[CCSD(T)//ωB97X-D3(BJ)] NH2⁻ + TaF3 fragmentation channel in DEA to gaseous TaF3(NH2) (remark: not checked against measurements): Eth (thermochemical, 0 K) = 2.88 eV
[optB88-vdW//rev-vdW-DF2] reaction Co(CH3NC(CH3)NCH2)* → Co* + CH3NC(CH3)NCH2* on Al/Co-terminated CoAl(110) (remark: this method puts whole depositions too far uphill; the program warned about an electronic state): reaction energy for separately adsorbed reactants and products = 0.00 eV
[RPBE on rescaled PBEsol geometries] Rh [Fm-3m], (223) surface, unreconstructed, vicinal to (111) (remark: not checked against measurements): work function Φ = 4.78 eV; vs measured: Rh (Fm-3m): work function 4.98 eV (thermionic)
[hybrid DFT (HSE06)] Al on Hf's site in a stack of amorphous HfO2 between W(110) electrodes with 6.2 more O per nm², 9.3 Å from the electrode's outer plane at interface 2, in the amorphous HfO2, at a site bonded to 7 O, 8.8×10¹³ per cm² (remark: one site in one model; a hybrid's energy for a metal is a doubtful reference; not checked against measurements): formation enthalpy at the electrode's Fermi energy, relative to fcc Al and hcp Hf metals = 0.47 eV
[ωB97X-D3(BJ)] transition state of the gas-phase reaction Si(CH3)2(N(CH3)2)2 + Si(O)(OSiH3)3 → Si(CH2)(CH3)(N(CH3)2)2 + Si(OH)(OSiH3)3, doublet path; second reactant: a molecular model of a non-bridging oxygen, which is an Si-O radical; surface modeled: silica: bond-breaking C···H distance = 1.15 Å, Mayer bond order of the scissile carbon–hydrogen bond = 0.79, r_O–H (forming bond) = 1.51 Å, Mayer bond order of the incipient O···H bond = 0.17
[RPBE] molybdenum disilicide [I4/mmm, no. 139], Sn_Mo defect (remark: not checked against measurements; may not be converged with the cell's size): relative formation energy of Sn (most stable site = 0) under extreme Mo-rich conditions, at which a native defect forms at no energy cost = 7.21 eV, relative formation energy of Sn (most stable site = 0) under extreme Si-rich conditions, at which a native defect forms at no energy cost = 0.00 eV, formation energy above that of the most favorable Sn site, for chemical potentials at the middle of their allowed range = 3.19 eV
[HSE06 on r2SCAN geometries] a-InGaZnO4 (cooling rate 3 K/ps), O atom (bonded to 2 Ga and 1 Zn; 2.67 Å from the defect) at interstitial H (charge +1; as a hydroxyl; nearest metals Zn at 2.3 Å, Ga at 2.4 Å, Zn at 2.4 Å, In at 2.6 Å and Zn at 2.7 Å) (remark: such values missed their lab check; a learned potential made the glass): ¹⁷O quadrupole coupling constant (C_Q) = 4.87 MHz
[PBE0-D3(BJ)//ωB97X-D3(BJ)] gas-phase dissociation TiCl3(NEtMe) → TiCl2(NEtMe) + Cl (remark: not checked against measurements): D_0 = 4.11 eV